Task: estimate the DFT-HSE06 result for interstitial As in alpha-quartz SiO2 [P3221] (with the pure elements as reservoirs) (remark: a lower state may be missing; not checked against measurements).
Answer: formation energy with the Fermi level at midgap 5.29 eV, preferred defect charge q with the electron chemical potential at mid-gap 0.00 e, E_f(q = +3, EF = E_VBM) -2.13 eV, E_f(q = +2, EF = E_VBM) -0.85 eV, E_f(q = +1, EF = E_VBM) 2.17 eV and E_f(q = 0, EF = E_VBM) 5.29 eV

Q: What does r2SCAN with semicore states give for the 24 Ga atoms in amorphous InGaZnO4 (cooled at 270 K/ps) (defect-free, quenched sample 2) (remark: such values missed their lab check; a learned potential made the glass)?
A: The mean abs(C_Q) of Ga-71 over all sites is 17.8 MHz, the mean absolute ⁷¹Ga C_Q of the 21 GaO4 sites is 17.6 MHz and the mean absolute ⁷¹Ga C_Q of the 3 GaO5 sites is 19.0 MHz.